Simulation summary

amorphous SiO₂ covered with Si-CH₃ at 4.1 per 100 Å², one impact of a neutral 25 eV Ar atom, polar angle 0°, incoming line 0.98 Å from H (1.2 Å above top) and 1.54 Å from H (1.4 Å above top), 0 K substrate, depths below the host's highest atom, negative above it | r2SCAN molecular dynamics (remark: the total energy wasn't well conserved; one trajectory, not a mean; a learned potential made the glass) | substrate kinetic energy Ek at 45.2 fs 8.79 eV | substrate kinetic energy Ek at 47.5 fs 8.20 eV | substrate kinetic energy Ek at 124 fs 8.32 eV | substrate kinetic energy Ek at 255.5 fs 8.19 eV | substrate kinetic energy Ek at 389.3 fs 6.96 eV | substrate kinetic energy Ek at 567.9 fs 5.13 eV
unpassivated a-Al₂O₃, one impact of a neutral 25 eV H atom, θ = 0°, aim point 0.1 Å from the topmost Al, impact parameter 0.10 Å to an Al 0.5 Å below the top and 1.69 Å to an O at the top, T = 0 K, depth positive below the host's top atom, negative above | r2SCAN molecular dynamics (remark: one trajectory, not a mean; a learned potential made the glass) | substrate kinetic energy Ek at 0.1 fs 0.00 eV | substrate kinetic energy Ek at 1 fs 0.00 eV | substrate kinetic energy Ek at 1.9 fs 0.00 eV | substrate kinetic energy Ek at 2.9 fs 0.00 eV | substrate kinetic energy Ek at 4.1 fs 0.71 eV | substrate kinetic energy Ek at 4.5 fs 1.58 eV
rearranged form of amorphous Si3N4 with F and NH, one impact of a neutral 50 eV Ar atom, incident at 30° from the normal, on a line that passes 1.59 Å from H 1.0 Å below the top and 1.66 Å from N 1.8 Å below the top, slab at 0 K, depths below the host's highest atom, negative above it | r2SCAN molecular dynamics (remark: one trajectory, not a mean; a learned potential made the glass) | substrate kinetic energy Ek at 0.8 fs 0.00 eV | substrate kinetic energy Ek at 5 fs 0.00 eV | substrate kinetic energy Ek at 9.2 fs 0.01 eV | substrate kinetic energy Ek at 13.4 fs 0.17 eV | substrate kinetic energy Ek at 17.8 fs 1.06 eV | substrate kinetic energy Ek at 22.4 fs 2.84 eV
Si(111)–CH₃, one impact of a neutral 25 eV Ar atom, θ = 0°, aim point 0.1 Å from the topmost Si atom, impact parameters 0.96 Å to H at 2.3 Å above the top and 0.99 Å to H at 2.3 Å above the top, T = 0 K, depth positive below the host's topmost atom and negative above | r2SCAN molecular dynamics (remark: one trajectory, not a mean) | substrate kinetic energy Ek at 112.8 fs 7.41 eV | substrate kinetic energy Ek at 153.6 fs 4.61 eV | substrate kinetic energy Ek at 194.1 fs 3.92 eV | substrate kinetic energy Ek at 234.5 fs 3.58 eV | substrate kinetic energy Ek at 275.1 fs 4.97 eV | substrate kinetic energy Ek at 315.1 fs 5.04 eV
clean Si₀.₅Ge₀.₅(100) with the p(2×2) buckled-dimer reconstruction, one impact of a neutral 35 eV Ar atom, incident along the normal, aimed at a point 0.1 Å from the highest atom, which is Ge, on a line that passes 0.09 Å from Ge at the top and 1.84 Å from Ge 1.7 Å below the top, slab at 0 K, depths below the host's highest atom, negative above it | r2SCAN molecular dynamics (remark: one trajectory, not a mean) | substrate kinetic energy Ek at 85.1 fs 18.51 eV | substrate kinetic energy Ek at 461.9 fs 5.28 eV